Calculated properties

r2SCAN meta-GGA predicts that HfTi2N2 (Immm) has a formation energy of -1.68 eV per atom. r2SCAN+rVV10 predicts that monoclinic Cs2TeSe4 (110) (C2/m) has an ionization energy of 3.62 eV. r2SCAN meta-GGA predicts that cubic CaIn (110) (Pm-3m) has a work function of 3.17 eV. r2SCAN meta-GGA gives Sc3Au4Zn2 (I4/mmm) a shear modulus of 45 GPa and a Young's modulus of 120 GPa. derived from the RPA on formation and cohesion (on r2SCAN's orbitals) predicts that ScTaC (Pmmn) has a heat of formation per weight by the RPA of 0.768 kJ/g. r2SCAN meta-GGA predicts that NbRu2 (P63/mmc) has a shear modulus of 67 GPa and a Young's modulus of 186 GPa. r2SCAN meta-GGA gives Ba3SiS5 (Pnma) a bulk modulus of 43 GPa. r2SCAN meta-GGA predicts that chalcopyrite MgSiP2 (102) has a surface energy of 0.91 J/m².